Relaxed structures from a DFT study of TiCpCl3 adsorbed on Si-terminated C54-TiSi2(111) precovered with 13.9 H per nm²

They can include metastable forms and reference structures, such as a clean host or a free molecule. Learned potentials proposed many of the starting structures, and made any amorphous part.

A slab (C5Cl3H24Si48Ti25), relaxed in rev-vdW-DF2 with the first 30 atoms held:
105
Lattice="11.8869 0 0 -3.2621 11.4608 0 0 0 27.5" pbc="T T F"
Si 0.07 2.651 6
Si 6.014 2.651 6
Si 2.945 6.471 6
Si 8.889 6.471 6
Si -0.123 10.292 6
Si 5.82 10.292 6
Si 3.042 1.896 6.934
Si 8.986 1.896 6.934
Si -0.026 5.716 6.934
Si 5.917 5.716 6.934
Si 2.849 9.536 6.934
Si 8.792 9.536 6.934
Ti 5.072 0.384 7.256
Ti 11.016 0.384 7.256
Ti 2.004 4.204 7.256
Ti 7.947 4.204 7.256
Ti -1.065 8.024 7.256
Ti 4.879 8.024 7.256
Ti -0.968 3.448 8.19
Ti 4.975 3.448 8.19
Ti 1.907 7.269 8.19
Ti 7.85 7.269 8.19
Ti -1.162 11.089 8.19
Ti 4.782 11.089 8.19
Si 1.062 1.936 8.512
Si 7.005 1.936 8.512
Si 3.937 5.757 8.512
Si 9.88 5.757 8.512
Si 0.868 9.577 8.512
Si 6.812 9.577 8.512
Si 4.034 1.194 9.445
Si 9.969 1.2 9.431
Si 0.954 5.024 9.418
Si -2.092 8.824 9.44
Si 3.828 8.825 9.431
Si 6.875 5.013 9.457
Si 2.905 3.445 9.704
Si 8.861 3.447 9.713
Si -0.118 7.249 9.741
Si 5.8 7.264 9.704
Si 2.725 11.067 9.702
Si 8.661 11.058 9.688
Si -0.018 2.684 10.671
Si 5.943 2.718 10.707
Si 2.875 6.514 10.661
Si 8.85 6.527 10.695
Si -0.176 10.326 10.696
Si 5.749 10.334 10.68
Ti 1.953 1.103 10.956
Ti 7.921 1.141 10.973
Ti -1.06 4.975 10.99
Ti 1.792 8.776 10.972
Ti 7.743 8.796 10.962
Ti 4.855 4.997 11.109
Ti 4.973 0.388 11.935
Ti 10.909 0.365 11.913
Ti 1.864 4.133 11.941
Ti 7.86 4.218 11.949
Ti 4.795 8.056 11.912
Si 3.783 2.618 12.026
Si 9.812 2.689 12.025
Si 6.802 6.577 12.011
Ti -1.098 8.007 11.962
Si -2.253 10.298 12.005
Si 3.679 10.328 12.013
Si 0.967 6.488 12.224
H 4.912 4.935 12.974
Si 1.042 1.801 13.223
Si 7.032 1.857 13.231
Si 9.935 5.691 13.25
Si 0.924 9.524 13.246
Si 6.851 9.514 13.228
H 3.053 3.46 13.259
Si 3.535 5.796 13.252
H 0.79 3.369 13.429
H 3.834 7.351 13.435
H 6.641 11.085 13.45
H 11.384 1.437 13.484
H 5.477 1.511 13.484
H 6.88 3.419 13.498
H 8.375 5.353 13.484
H 9.755 7.259 13.501
H -0.627 9.154 13.504
H 5.285 9.184 13.457
H 0.704 11.092 13.47
H 7.617 1.415 14.541
H 1.632 1.439 14.553
H -1.411 5.267 14.586
H 1.515 9.128 14.566
H 7.403 9.125 14.564
H 3.587 5.498 14.724
H 8.69 3.534 15.473
Cl 6.499 6.348 15.609
Cl 5.008 3.205 16.086
C 8.466 3.709 16.524
H 9.202 5.797 16.838
H 7.446 1.818 17.134
Ti 6.376 4.667 17.08
C 8.733 4.905 17.243
C 7.808 2.807 17.399
C 8.225 4.748 18.555
C 7.65 3.45 18.651
Cl 5.139 5.502 18.734
H 8.226 5.502 19.336
H 7.136 3.046 19.519

A slab (C5Cl3H24Si48Ti25), relaxed in rev-vdW-DF2 with the first 30 atoms held:
105
Lattice="11.8869 0 0 -3.2621 11.4608 0 0 0 27.5" pbc="T T F"
Si 0.07 2.651 6
Si 6.014 2.651 6
Si 2.945 6.471 6
Si 8.889 6.471 6
Si -0.123 10.292 6
Si 5.82 10.292 6
Si 3.042 1.896 6.934
Si 8.986 1.896 6.934
Si -0.026 5.716 6.934
Si 5.917 5.716 6.934
Si 2.849 9.536 6.934
Si 8.792 9.536 6.934
Ti 5.072 0.384 7.256
Ti 11.016 0.384 7.256
Ti 2.004 4.204 7.256
Ti 7.947 4.204 7.256
Ti -1.065 8.024 7.256
Ti 4.879 8.024 7.256
Ti -0.968 3.448 8.19
Ti 4.975 3.448 8.19
Ti 1.907 7.269 8.19
Ti 7.85 7.269 8.19
Ti -1.162 11.089 8.19
Ti 4.782 11.089 8.19
Si 1.062 1.936 8.512
Si 7.005 1.936 8.512
Si 3.937 5.757 8.512
Si 9.88 5.757 8.512
Si 0.868 9.577 8.512
Si 6.812 9.577 8.512
Si 4.034 1.194 9.445
Si 9.968 1.2 9.43
Si 0.953 5.024 9.418
Si -2.093 8.823 9.44
Si 3.827 8.825 9.431
Si 6.875 5.013 9.457
Si 2.905 3.446 9.704
Si 8.861 3.447 9.713
Si -0.118 7.249 9.741
Si 5.8 7.264 9.704
Si 2.724 11.067 9.701
Si 8.661 11.058 9.688
Si -0.019 2.684 10.671
Si 5.942 2.718 10.707
Si 2.875 6.514 10.66
Si 8.85 6.527 10.695
Si -0.177 10.325 10.696
Si 5.749 10.334 10.68
Ti 1.953 1.103 10.956
Ti 7.921 1.141 10.972
Ti -1.061 4.975 10.99
Ti 1.792 8.776 10.972
Ti 7.743 8.796 10.962
Ti 4.854 4.997 11.109
Ti 4.972 0.388 11.935
Ti 10.908 0.365 11.913
Ti 1.863 4.133 11.941
Ti 7.86 4.218 11.949
Ti 4.794 8.056 11.912
Si 3.783 2.618 12.026
Si 9.812 2.689 12.025
Si 6.802 6.577 12.011
Ti -1.098 8.007 11.962
Si -2.253 10.298 12.005
Si 3.678 10.328 12.012
Si 0.967 6.488 12.224
H 4.911 4.935 12.975
Si 1.042 1.8 13.222
Si 7.032 1.856 13.23
Si 0.924 9.524 13.246
Si 6.85 9.513 13.228
H 3.052 3.46 13.259
Si 9.935 5.69 13.251
Si 3.533 5.797 13.251
H 0.789 3.369 13.429
H 3.833 7.353 13.434
H 6.64 11.084 13.45
H 11.384 1.436 13.484
H 5.477 1.51 13.483
H 6.879 3.418 13.497
H 8.374 5.354 13.484
H 9.755 7.259 13.501
H -0.627 9.154 13.504
H 5.285 9.184 13.457
H 0.704 11.092 13.47
H 7.616 1.414 14.539
H 1.632 1.438 14.553
H -1.412 5.268 14.587
H 1.515 9.128 14.566
H 7.402 9.124 14.564
H 3.582 5.501 14.723
H 8.68 3.542 15.47
Cl 6.49 6.342 15.607
Cl 4.984 3.202 16.07
C 8.447 3.705 16.521
H 9.182 5.787 16.866
H 7.421 1.807 17.101
Ti 6.353 4.657 17.073
C 8.709 4.891 17.256
C 7.782 2.793 17.38
C 7.614 3.421 18.638
C 8.191 4.719 18.562
Cl 5.111 5.491 18.723
H 8.187 5.463 19.353
H 7.093 3.006 19.497

A slab (C5Cl3H24Si48Ti25), relaxed in rev-vdW-DF2 with the first 30 atoms held:
105
Lattice="11.8869 0 0 -3.2621 11.4608 0 0 0 27.5" pbc="T T F"
Si 0.07 2.651 6
Si 6.014 2.651 6
Si 2.945 6.471 6
Si 8.889 6.471 6
Si -0.123 10.292 6
Si 5.82 10.292 6
Si 3.042 1.896 6.934
Si 8.986 1.896 6.934
Si -0.026 5.716 6.934
Si 5.917 5.716 6.934
Si 2.849 9.536 6.934
Si 8.792 9.536 6.934
Ti 5.072 0.384 7.256
Ti 11.016 0.384 7.256
Ti 2.004 4.204 7.256
Ti 7.947 4.204 7.256
Ti -1.065 8.024 7.256
Ti 4.879 8.024 7.256
Ti -0.968 3.448 8.19
Ti 4.975 3.448 8.19
Ti 1.907 7.269 8.19
Ti 7.85 7.269 8.19
Ti -1.162 11.089 8.19
Ti 4.782 11.089 8.19
Si 1.062 1.936 8.512
Si 7.005 1.936 8.512
Si 3.937 5.757 8.512
Si 9.88 5.757 8.512
Si 0.868 9.577 8.512
Si 6.812 9.577 8.512
Si 4.035 1.193 9.446
Si 9.966 1.199 9.431
Si 0.951 5.024 9.417
Si -2.092 8.824 9.44
Si 3.828 8.825 9.431
Si 6.876 5.013 9.456
Si 2.904 3.444 9.703
Si 8.86 3.449 9.713
Si -0.119 7.25 9.741
Si 5.801 7.264 9.703
Si 2.726 11.067 9.703
Si 8.661 11.058 9.689
Si -0.019 2.683 10.67
Si 5.943 2.717 10.707
Si 2.872 6.515 10.652
Si 8.85 6.527 10.697
Si -0.175 10.326 10.698
Si 5.747 10.334 10.681
Ti 1.953 1.103 10.958
Ti 7.921 1.142 10.981
Ti -1.061 4.975 10.994
Ti 1.792 8.776 10.972
Ti 7.744 8.796 10.961
Ti 4.854 4.997 11.103
Ti 4.976 0.391 11.935
Ti 10.908 0.362 11.914
Ti 1.859 4.13 11.939
Ti 7.857 4.221 11.95
Ti 4.794 8.056 11.91
Si 3.784 2.621 12.025
Si 9.813 2.689 12.021
Si 6.801 6.579 12.01
Ti -1.098 8.004 11.965
Si -2.251 10.297 12.005
Si 3.677 10.326 12.016
Si 0.967 6.487 12.223
H 4.904 4.928 12.965
Si 1.039 1.799 13.222
Si 3.53 5.816 13.208
Si 0.927 9.524 13.245
Si 6.851 9.502 13.228
Si 7.039 1.869 13.251
H 3.047 3.462 13.255
Si 9.931 5.685 13.265
H 0.788 3.369 13.428
H 3.833 7.369 13.433
H 11.381 1.436 13.484
H 5.48 1.516 13.473
H 6.873 3.429 13.501
H 8.368 5.363 13.48
H 9.757 7.256 13.502
H -0.622 9.152 13.508
H 5.284 9.178 13.456
H 0.709 11.091 13.473
H 6.645 11.072 13.456
H 1.627 1.44 14.555
H 7.608 1.434 14.567
H -1.421 5.263 14.602
H 1.521 9.126 14.565
H 7.395 9.102 14.566
H 3.572 5.518 14.68
Cl 6.495 6.019 15.674
Cl 4.642 2.969 15.9
H 3.86 7.242 16.671
H 2.422 4.968 16.758
Ti 5.434 4.674 17.113
C 3.923 6.475 17.439
C 3.167 5.28 17.485
Cl 7.123 3.738 18.227
C 4.833 6.462 18.531
C 3.606 4.525 18.605
H 5.587 7.216 18.74
H 3.254 3.534 18.881
C 4.627 5.262 19.258
H 5.19 4.939 20.127

A slab (C5Cl3H24Si48Ti25), relaxed in rev-vdW-DF2 with the first 30 atoms held:
105
Lattice="11.8869 0 0 -3.2621 11.4608 0 0 0 27.5" pbc="T T F"
Si 0.07 2.651 6
Si 6.014 2.651 6
Si 2.945 6.471 6
Si 8.889 6.471 6
Si -0.123 10.292 6
Si 5.82 10.292 6
Si 3.042 1.896 6.934
Si 8.986 1.896 6.934
Si -0.026 5.716 6.934
Si 5.917 5.716 6.934
Si 2.849 9.536 6.934
Si 8.792 9.536 6.934
Ti 5.072 0.384 7.256
Ti 11.016 0.384 7.256
Ti 2.004 4.204 7.256
Ti 7.947 4.204 7.256
Ti -1.065 8.024 7.256
Ti 4.879 8.024 7.256
Ti -0.968 3.448 8.19
Ti 4.975 3.448 8.19
Ti 1.907 7.269 8.19
Ti 7.85 7.269 8.19
Ti -1.162 11.089 8.19
Ti 4.782 11.089 8.19
Si 1.062 1.936 8.512
Si 7.005 1.936 8.512
Si 3.937 5.757 8.512
Si 9.88 5.757 8.512
Si 0.868 9.577 8.512
Si 6.812 9.577 8.512
Si 4.034 1.194 9.445
Si 9.968 1.2 9.43
Si 0.95 5.025 9.416
Si -2.093 8.824 9.439
Si 3.828 8.826 9.431
Si 6.875 5.013 9.458
Si 2.903 3.446 9.702
Si 8.86 3.449 9.713
Si -0.119 7.25 9.74
Si 5.801 7.264 9.704
Si 2.724 11.068 9.703
Si 8.66 11.058 9.688
Si -0.018 2.685 10.67
Si 5.944 2.719 10.711
Si 2.873 6.516 10.653
Si 8.849 6.526 10.697
Si -0.178 10.325 10.696
Si 5.748 10.334 10.681
Ti 1.951 1.102 10.955
Ti 7.921 1.142 10.974
Ti -1.061 4.975 10.994
Ti 1.791 8.777 10.972
Ti 7.743 8.796 10.961
Ti 4.853 4.998 11.11
Ti 4.971 0.388 11.937
Ti 10.908 0.363 11.913
Ti 1.861 4.133 11.94
Ti 4.796 8.058 11.91
Si 3.781 2.617 12.019
Si 9.815 2.689 12.021
Ti 7.861 4.221 11.952
Si 6.802 6.577 12.012
Ti -1.1 8.007 11.961
Si -2.253 10.298 12.004
Si 3.678 10.328 12.015
Si 0.964 6.489 12.221
H 4.902 4.938 12.975
Si 1.037 1.801 13.22
Si 7.049 1.848 13.238
Si 3.524 5.82 13.224
Si 0.92 9.522 13.245
Si 6.852 9.509 13.23
H 3.051 3.453 13.258
Si 9.933 5.695 13.268
H 0.786 3.37 13.425
H 3.83 7.371 13.435
H 11.38 1.437 13.484
H 5.489 1.506 13.495
H 6.886 3.406 13.514
H 8.37 5.366 13.484
H 9.754 7.266 13.496
H -0.629 9.153 13.504
H 5.285 9.181 13.456
H 0.7 11.091 13.47
H 6.643 11.079 13.452
H 7.628 1.392 14.542
H 1.63 1.442 14.55
H -1.401 5.277 14.594
H 1.513 9.128 14.565
H 7.402 9.114 14.565
H 3.572 5.527 14.699
H 4.794 3.5 15.218
Cl 6.502 6.275 15.689
C 4.961 3.457 16.293
H 6.328 1.706 16.523
Cl 8.639 3.604 16.463
C 5.768 2.518 16.979
H 3.826 5.241 17.025
C 4.45 4.379 17.248
Ti 6.804 4.643 17.189
C 5.774 2.868 18.354
C 4.947 4.011 18.52
Cl 7.505 5.715 19.01
H 6.346 2.375 19.137
H 4.772 4.54 19.452

A slab (C5Cl3H24Si48Ti25), relaxed in rev-vdW-DF2 with the first 30 atoms held:
105
Lattice="11.8869 0 0 -3.2621 11.4608 0 0 0 27.5" pbc="T T F"
Si 0.07 2.651 6
Si 6.014 2.651 6
Si 2.945 6.471 6
Si 8.889 6.471 6
Si -0.123 10.292 6
Si 5.82 10.292 6
Si 3.042 1.896 6.934
Si 8.986 1.896 6.934
Si -0.026 5.716 6.934
Si 5.917 5.716 6.934
Si 2.849 9.536 6.934
Si 8.792 9.536 6.934
Ti 5.072 0.384 7.256
Ti 11.016 0.384 7.256
Ti 2.004 4.204 7.256
Ti 7.947 4.204 7.256
Ti -1.065 8.024 7.256
Ti 4.879 8.024 7.256
Ti -0.968 3.448 8.19
Ti 4.975 3.448 8.19
Ti 1.907 7.269 8.19
Ti 7.85 7.269 8.19
Ti -1.162 11.089 8.19
Ti 4.782 11.089 8.19
Si 1.062 1.936 8.512
Si 7.005 1.936 8.512
Si 3.937 5.757 8.512
Si 9.88 5.757 8.512
Si 0.868 9.577 8.512
Si 6.812 9.577 8.512
Si 4.033 1.192 9.438
Si 9.956 1.199 9.434
Si 0.94 5.018 9.423
Si 6.876 5.015 9.45
Si -2.1 8.821 9.44
Si 3.84 8.835 9.428
Si 2.896 3.447 9.725
Si 8.854 3.457 9.709
Si -0.125 7.266 9.738
Si 5.807 7.266 9.709
Si 2.723 11.066 9.706
Si 8.656 11.058 9.681
Si 2.868 6.543 10.627
Si -0.046 2.628 10.652
Si 5.93 2.716 10.71
Si 8.853 6.519 10.71
Si -0.168 10.325 10.697
Si 5.746 10.342 10.672
Ti 1.949 1.094 10.935
Ti 7.893 1.133 10.976
Ti -1.038 4.955 11.05
Ti 1.814 8.811 10.971
Ti 7.737 8.792 10.963
Ti 4.858 4.996 11.061
Ti 4.97 0.384 11.94
Ti 10.909 0.367 11.908
Ti 4.823 8.09 11.917
Si 3.765 2.605 12.013
Si 9.758 2.631 12.033
Ti 1.784 4.132 11.995
Ti 7.854 4.22 11.95
Si 6.789 6.559 12.025
Ti -1.106 8.007 11.967
Si -2.254 10.29 11.981
Si 3.688 10.34 12.036
Si 0.961 6.618 12.209
H -0.03 4.438 12.486
H 4.782 5.017 12.976
Si 3.438 5.95 12.95
Si 1.112 1.648 13.237
Si 7.03 1.876 13.248
H 3.098 3.46 13.226
Si 0.934 9.505 13.248
Si 6.858 9.536 13.227
Si 9.951 5.692 13.281
H 5.282 9.235 13.434
H 6.636 11.103 13.442
H 11.443 1.365 13.512
H 5.472 1.521 13.494
H 0.976 3.215 13.539
H 6.849 3.439 13.497
H 8.394 5.327 13.49
H 9.715 7.261 13.488
H -0.613 9.14 13.513
H 0.723 11.076 13.482
H 3.984 7.301 13.558
H 1.706 1.251 14.556
H 7.6 1.455 14.57
H -1.41 5.302 14.632
H 1.524 9.104 14.566
H 7.395 9.143 14.569
Cl 3.467 5.234 15.655
Cl 6.792 6.296 15.705
Cl 4.182 8.614 16.345
Ti 4.892 6.554 16.851
H 6.27 4.284 18.297
H 3.583 4.363 18.509
C 5.674 5.15 18.577
C 4.261 5.194 18.679
C 6.175 6.456 18.833
H 7.218 6.757 18.787
C 3.886 6.528 18.983
H 2.869 6.904 19.069
C 5.071 7.305 19.086
H 5.115 8.375 19.269
